compound & space group & case & theory & static dielectric constant ε0 \\
\hline
Cs1 H6 In1 Ru1 & P312 & - & DFT (PBEsol) & 13.1 \\
Cd2 Mg1 S3 & P3m1 & -3% (0001) biaxial strain & r2SCAN meta-GGA & 7.7 \\
Rb2CdF2I2 & I4/mmm & -1.5% biaxial strain in the (001) plane, other dimensions held & r2SCAN meta-GGA & 6.7 \\
ordered Ba0.75Sr0.25IBr & Pm & - & r2SCAN meta-GGA & 10.1 \\
BaRhO6I & P312 & +4.5% shear strain between [11-20] and [0001] & r2SCAN meta-GGA & 10.0 \\
Bi2 Hf1 O6 Sr1 & R3 & 4 GPa & r2SCAN+D3(BJ) & 34.4 \\
ordered Hf0.25Zr0.5Ti0.25O2 & P-42m & - & DFT (PBEsol) & 31.3 \\
Cs1 F6 Fr2 Sc1 & I4/m & - & r2SCAN meta-GGA & 9.3 \\
vacancy-ordered double perovskite rubidium hexachlorostannate(IV) & - & - & r2SCAN+D3(BJ) & 6.0 \\
O2 Rb1 Sc1 & P6_3/mmc & 3 GPa & r2SCAN+D3(BJ) & 14.6 \\
ordered Ba0.75Ca0.25Te & Cmmm & +2% (001) biaxial strain & DFT (PBEsol) & 14.8 \\
As1 Cs1 Zn1 & C2/m & - & r2SCAN meta-GGA & 10.8 \\